Computed values

r2SCAN gives Ir2Ga2Sn (P-3m1) a lowest zone-centre optic mode frequency (negative when imaginary) of 87.24 1/cm.